Calculated properties

- V4Co3Pd3 [No. 6]: r²SCAN (remark: doubtful: it includes the strain energy of another functional's geometry) V2Co3–V2Pd3 mixing energy (Cmcm endmembers as reference) 39.33 meV per atom